HZO (HfZrO₄) in Pc, substitutional titanium on the hafnium site (Ti_Hf), polar orthorhombic phase, Hf and Zr in alternate (001) planes, charge -1, spin 1/2, about C1 symmetry, nucleus: Zr with 7 O at 2.05 to 2.25 Å, 3.42 Å from the atom with the most spin
functional: DD-PBE0 on HSE06 geometries
remark: not checked against measurements
quadrupole coupling eQVzz/h of ⁹¹Zr: -15.8 MHz

baddeleyite (zirconium dioxide), hydrogen–hydrogen complex (Hᵢ–Hᵢ), charge -1, spin 1/2, about C1 symmetry, nucleus: Zr with 7 O at 2.11 to 2.29 Å and 1 H at 2.40 Å, with the most spin
functional: PBEsol on HSE06 geometries
remark: not checked against measurements; this charge is never the stable one; the sign means little, as η is near 1
quadrupole coupling eQVzz/h of ⁹¹Zr: 16.9 MHz